Formula; Symmetry; Functional; Result
Y3Mg3Zn2Ga; P-62m; r²SCAN; resistivity times mean free path along worst axis 29.3 ×10⁻¹⁶ Ω m²
Ca4HfTa3N8; R-3m; r²SCAN; resistivity times mean free path along worst axis 22.9 ×10⁻¹⁶ Ω m²
Ir2Ni; Cmcm; r²SCAN; resistivity times mean free path along worst axis 11.0 ×10⁻¹⁶ Ω m²
Ca3MgIn12; P4/mmm; r²SCAN; resistivity times mean free path along worst axis 17.3 ×10⁻¹⁶ Ω m²
PdTi2Zn3; Cmmm; r²SCAN; "resistivity times mean free path along worst axis 30.1 ×10⁻¹⁶ Ω m²; spin polarisation of current 16 %"
CaGa2In2; I4/mmm; r²SCAN; resistivity times mean free path along worst axis 36.8 ×10⁻¹⁶ Ω m²
C3Cr2Ti4Zn3; C2/c; r²SCAN; resistivity times mean free path along worst axis 67.5 ×10⁻¹⁶ Ω m²
SrAg2Au10; Fmmm; r²SCAN; resistivity times mean free path along worst axis 20.7 ×10⁻¹⁶ Ω m²
Au6Cu6Sc; Immm; r²SCAN; resistivity times mean free path along worst axis 15.8 ×10⁻¹⁶ Ω m²
H3IrY; Cmcm; r²SCAN; resistivity times mean free path along worst axis 917 ×10⁻¹⁶ Ω m²
Ba3CuIn; C2/m; r²SCAN; "resistivity times mean free path along worst axis 78.7 ×10⁻¹⁶ Ω m²; spin polarisation of current -6 %"
Pd3Sb4Sr2Zr; P-4m2; r²SCAN; resistivity times mean free path along worst axis 130 ×10⁻¹⁶ Ω m²